First-principles data

Formula; Symmetry; Case; Functional; Result
La2NiGa3; Pmm2; -; GGA-PBEsol; volume 22 Å³ per atom
Cd3HgTe4 (cadmium mercury telluride); R3m; -; HSE; lowest optical phonon at the zone centre (negative if imaginary) 21.88 cm⁻¹
LaFe2Ge2 (lanthanum iron germanide); I4/mmm; under uniaxial strain of +1.6% in the [100] direction, other dimensions fixed; HSE; lowest optical phonon at the zone centre (negative if imaginary) 102.0 cm⁻¹
TaW2Ti intermetallic; Imm2; -; HSE; volume 16 Å³ per atom
ScNbO4; C2/m; -; r2SCAN+D3(BJ)-ATM; volume 14 Å³ per atom
CuHg2GaS4 (copper mercury gallium sulfide); I-4; -; r²SCAN; volume 22 Å³ per atom
Ca2Rh3 intermetallic; Immm; -; PET-OMat-S (machine-learned potential); bulk modulus 87 GPa
Rb2MoI4Br2; I4/mmm; -; r2SCAN+rVV10; volume 37 Å³ per atom